β-Ga2O3 [C2/m], Te on O's site, charge +1, spin 1/2, on the O site with 3 Ga at a mean 1.91 Å, about Cs symmetry, nucleus: Ga with 3 O at 1.82 to 1.83 Å and 1 Te at 2.51 Å, 2.51 Å from the atom with the most spin; r²SCAN on HSE06 geometries (remark: this charge is never the stable one); C_Q(⁶⁹Ga): 46.4 MHz; atomic spin population (Voronoi partitioning): 0.001 electrons
hexagonal GaN, H_i-Sn_Ga pair, charge +1, spin 1/2, about Cs symmetry, nucleus: Ga with 4 N at 1.93 to 1.95 Å, 3.27 Å from the atom with the most spin, mean of 2 alike; HSE06 (remark: this charge is never the stable one); C_Q(⁶⁹Ga): 8.68 MHz; asymmetry parameter η: 0.88; atomic spin population (Voronoi partitioning): 0.007 electrons; spin-up minus spin-down s occupation in the atom's PAW sphere: 0.002 electrons; p-orbital spin population in the atom's PAW sphere: 0.003 electrons; N_d↑ − N_d↓ in the atom's PAW sphere: 0.002 electrons